molybdenum rhenium tin sulfide (MoReSn₂S₈) (space group No. 187) by DFT-LDA -> DOS within ~0.4 eV of E_F 0.249 states/eV per atom
barium copper zinc oxide (Ba₂CuZnO₄) (space group No. 123), Zn-site Ga, substituted fraction x = 1/4 by DFT (PBEsol) -> unit cell dimension a 3.830 Å, c-axis length 9.141 Å, average distance from the dopant site to its 2 nearest neighbors 1.809 Å, relative variation of the volume per atom -1.572 %
lead manganese chloride (PbMn₂Cl₆) (space group No. 162), (112̄0) face, thickness t = 6.4 Å by r2SCAN+rVV10 (remark: doubtful: it includes the strain energy of another functional's geometry) -> surface energy σ 0.31 J/m^2
Y₅RuIr₄ intermetallic (space group No. 123), (101) face, thickness t = 13.3 Å by DFT (PBEsol) (remark: doubtful) -> DOS within ~0.2 eV of E_F 0.556 states/eV per atom
Hf3TiBi2P2 (space group P3m1), Ge substituting for Bi (next to 6 Hf), 1 in 8 by HSE06 hybrid DFT -> DOS within ~0.4 eV of E_F 0.315 states/eV per atom
ScRh₄Ga₃ intermetallic (space group No. 166), (101̄0) face, thickness t = 5.0 Å by HSEsol -> computed band gap E_g 0.00 eV
titanium cobalt sulfide (Ti₆CoS₂) (space group No. 189) by r2SCAN meta-GGA -> bulk modulus 157 GPa
Ba₃Tb₂O₅Cl₂ (space group No. 139) by TASK -> highest spin moment of any atom 5.825 Bohr magnetons